DFT results

According to r²SCAN on r²SCAN+rVV10 geometries, a surface Si atom (bonded to 3 Si, and to Si of the adsorbate; 1.1 Å below the adsorbate-free surface's top heavy atom) beside reacted SiCl4 (split into Cl3Si (on Si) and Cl (on Si)) on bare Si(111), with adatoms and rest atoms (2×2) (coverage 0.65 per nm²) (remark: the real surface's full reconstruction is left out; other products may be lower) has a Q_Bader of Si (ground state) of 0.29 e and a net Bader charge of the core-ionized silicon atom, core-hole charge included of -1.53 e.
According to r²SCAN on r²SCAN+rVV10 geometries, a surface Si atom (bonded to 3 C, and to Cl of the adsorbate; level with the adsorbate-free surface's top heavy atom) beside reacted HCl (split into Cl (on Si) and H (on C)) on unterminated 4H-SiC(11-20) surface (θ = 0.93 nm⁻²) (remark: other products may be lower) has a Q_Bader of Si (ground state) of 2.80 e and a net Bader charge of the core-ionized silicon atom, core-hole charge included of 1.98 e.
At the r²SCAN on r²SCAN+rVV10 geometries level, a Si atom (in SiH2; bonded to 2 H, and to 2 Al of the surface) of the adsorbed product of the step SiH3* → SiH2* + H* (earlier: SiH4 dissociates at its bond to H) on clean (111) surface of aluminum (θ = 0.91 nm⁻²) (remark: the product may have lower forms) shows a Q_Bader of Si (ground state) of 0.22 e, a net Bader charge of the core-ionized silicon atom, core-hole charge included of -0.26 e and an adsorbate Bader electron gain in the core-hole state (overstates charge transfer) of 0.85.
According to r²SCAN, Ru at the Si position in zinc blende SiGe (an ordered alloy, charge 0, atom: Si with 4 Ge at 2.40 to 2.41 Å, 3.9 Å from the defect) (remark: metastable, as the same atoms form a lower defect) has a QTAIM atomic charge of Si in the ground state of 0.33 e and a Si Bader charge variation ΔQ with respect to the perfect lattice of -0.02 e.
According to r²SCAN on r²SCAN+rVV10 geometries, a surface Si atom (bonded to 3 N, and to Cl of the adsorbate; 0.4 Å above the adsorbate-free surface's top heavy atom; Si-N 1.68 to 1.73 Å, Si-adsorbate Cl 2.20 Å) beside reacted ZrCl4 (split into Cl2Zr (on N and Si) and 2 × Cl (on Si)) on clean β-Si3N4(10-10) slab (θ = 0.76 nm⁻²) (remark: other products may be lower) has a Q_Bader of Si (ground state) of 3.04 e and a net Bader charge of the core-ionized silicon atom, core-hole charge included of 2.86 e.
According to r²SCAN on r²SCAN+rVV10 geometries, a Si atom (bonded to 3 H and N; one of 2 alike) of intact adsorbed trisilylamine on hydroxylated anatase TiO2(001), with 4.7 terminal OH per nm² (coverage 0.78 per nm²) (remark: the real surface's full reconstruction is left out) has a Q_Bader of Si (ground state) of 2.73 e, a net Bader charge of the core-ionized silicon atom, core-hole charge included of 2.02 e, an adsorbate Bader electron gain in the core-hole state (overstates charge transfer) of 0.17 and a full span of initial-state Si 2p3/2 XPS shifts within the set of like atoms (highest − lowest) of 0.07 eV.
According to r²SCAN, the complex formed by N on the B site and Si at the B position in hexagonal BN (at the measured lattice, charge +1, atom: Si with 4 N at 1.66 to 1.94 Å, part of the defect) has a QTAIM atomic charge of Si in the ground state of 3.05 e.
According to r²SCAN on r²SCAN+rVV10 geometries, a surface Si atom (bonded to 3 Co and 3 Si, and to Cl and Mo of the adsorbate; 0.2 Å below the adsorbate-free surface's top heavy atom) beside intact adsorbed MoCl5 on bare CoSi2(111) slab whose topmost trilayer is Si–Co–Si (θ = 0.91 nm⁻²) (remark: at best metastable, as a reacted form is lower) has a Q_Bader of Si (ground state) of 0.68 e and a net Bader charge of the core-ionized silicon atom, core-hole charge included of -0.37 e.